{"compound": "a free-standing (001) film of 6 cation layers cut from tetragonal (P42/nmc) HfO2", "system": "indexed on a 3.6 × 3.6 × 5.2 Å cell, at +3% biaxial strain, bare", "method": "r²SCAN+rVV10", "remark": "not checked against measurements", "in-plane stress along the cell's 5.19 Å edge (of the equally strained bulk crystal, positive if tensile) [GPa]": 17.40, "in-plane stress perpendicular to the cell's 5.19 Å edge (of the equally strained bulk crystal, positive if tensile) [GPa]": 17.40, "in-plane shear stress magnitude along the cell's 5.19 Å edge (of the equally strained bulk crystal) [GPa]": 0.02}